DFT results

NaFeS2 (P-4m2); HSE06; theoretical E_gap 2.06 eV
Co3PtAl4 (R-3m); r2SCAN; theoretical E_gap 0.00 eV